ordered In0.5Al0.5P0.5As0.5 in P3m1, No. 156 was studied in optB88-vdW, where its electron effective mass equals 0.06 m_e. Within TASK, C10H7N3 in P-1, No. 2 (remark: doubtful) is found to have an electron effective mass of 8.54 m_e. Within optB88-vdW, HfSi2O6 in C222, No. 21 (P = 5 GPa) is found to have an electron effective mass of 0.55 m_e. Within rVV10, C27H22N2O in P-1, No. 2 (P = 1 GPa) is found to have an electron effective mass of 2.20 m_e. InAs7O12 in P1, No. 1 was studied in PBEsol+D3 (remark: doubtful), where its electron effective mass equals 1.54 m_e. Within r2SCAN+D3(BJ), C2N2O in Pbca is found to have an electron effective mass of 0.84 m_e. Within PBEsol, Pb4CdS4Te in I4/m, No. 87 (-0.5% [100] uniaxial strain) is found to have an electron effective mass of 0.21 m_e. C5FeSe5 in C2/c (+1% biaxial strain in the (100) plane) was studied in LDA, where its electron effective mass equals 3.37 m_e.